Calculated properties

HSE06 on r²SCAN geometries predicts that an O atom (neighbours Zn at 2.01 Å (which has 4 O), Zn at 2.10 Å (4 O), In at 2.13 Å (4 O), In at 2.28 Å (6 O); 2.85 Å from the defect) at an O vacancy (charge 0; the missing O was bonded to 1 In, 1 Ga and 2 Zn; nearest metals Ga at 1.6 Å, Zn at 1.8 Å, In at 2.2 Å, Zn at 2.6 Å and Ga at 3.5 Å) in InGaZnO4 (amorphous, low density, 5.53 g/cm³) (remark: such values missed their lab check; a learned potential made the glass) has a quadrupole coupling C_Q of ¹⁷O of 2.40 MHz and a field-gradient asymmetry η of 0.50.